Task: estimate the PET-OMat-S (machine-learned potential) result for Hf6Sn2As (space group P-62m).
Answer: volume per atom 21.3 Å³ per atom